DFT (LDA) run on PtSSe (P-3m1), sheet, 2 layers (remark: doubtful) finished: electron affinity = 5.5 eV